CuMnIn₂Se₄ (I4̄2m)
functional: r2SCAN+rVV10
formation energy: -0.54 eV/atom

Cs₃PaS₈ (I4̄2m)
functional: r2SCAN+rVV10 shifted to the HSE06 gap
refractive index at long wavelengths: 2.10
electronic permittivity: 4.40
refractive index at 589 nm: 2.23
birefringence at long wavelengths: 0.138
birefringence at 589 nm: 0.140
Abbe number: 8.0

ScAsSe (I4/mmm)
functional: DFT (r2SCAN)
nearest neighbours (As–As): 2.65 Å
nearest neighbours (Sc–Se): 2.77 Å

LiBaZr₂F₁₁ (I4/m)
functional: DFT (r2SCAN)
electron mass (in the ab plane): 33 m_e

C₆H₈O₄ (P1)
functional: r2SCAN+rVV10
electron mass (at 22° from the normal to the bc plane): 1.4 m_e
electron mass (at 19° from b): 3.2 m_e

Sr3AuZn (Pmmn)
functional: DFT (r2SCAN)
formation energy: -0.38 eV/atom

CaCuAgGe₂ (I4̄m2)
functional: DFT (r2SCAN)
absorption of a small sphere in water (400 to 700 nm): 16 μm²/μm³
absorption of a small sphere in water (700 to 1350 nm): 11 μm²/μm³

Na₂ThUN₄ (P2/m)
functional: DFT (r2SCAN)
mean electron effective mass: 5.90 m_e

TlAuI₃ (C2/m)
functional: r2SCAN+rVV10
electrons per atom (filled shells, Tl 6s): 2.0
band centre from the valence band top (filled shells, Tl 6s): -4.17 eV
electrons per atom (filled shells, Tl 6p): 0.9
electrons per atom (filled shells, Au 5d): 9.5
band centre from the valence band top (filled shells, Au 5d): -3.39 eV
electrons per atom (filled shells, I 5p): 5.2

Ti₆AuC₄ (Cmcm)
functional: DFT (r2SCAN)
states at the Fermi level per eV per atom of its element (Ti 3d): 0.52
states at the Fermi level per eV per atom of its element (Au 5d): 0.14
states at the Fermi level per eV per atom of its element (C 2p): 0.066

Pd6AuZn5 (Immm)
functional: DFT (r2SCAN)
colour CIELAB (L*): 79
colour CIELAB (a*): 4
colour CIELAB (b*): 3
colour CIELAB (C*): 5

Y₂Cu₃AgGe₄ (P4̄m2)
functional: DFT (r2SCAN)
volume: 17.5 Å³/atom

La₆CoIn₂C (R3̄)
functional: DFT (r2SCAN)
quadrupole coupling size (Co): 2.63 MHz
highest NQR line (Co): 0.564 MHz
field gradient Vzz (In): -2.18 ×10²¹ V/m²
field gradient's asymmetry (In): 0.00
quadrupole coupling size (In): 40.7 MHz
highest NQR line (In): 6.78 MHz

ZrHTeCl (R3m)
functional: r2SCAN+rVV10
electron mass (in the ab plane): 1.1 m_e
electron mass (along c): 0.75 m_e

CsGe₂VBr₈ (P3̄)
functional: r2SCAN+U+rVV10
hole mass (in the ab plane): 2.4 m_e
hole mass (along c): 37 m_e

Sr₂Pt₄AlSi₃ (P4̄m2)
functional: DFT (r2SCAN)
colour CIELAB (L*): 80
colour CIELAB (a*): 0.00
colour CIELAB (b*): 8
colour CIELAB (C*): 8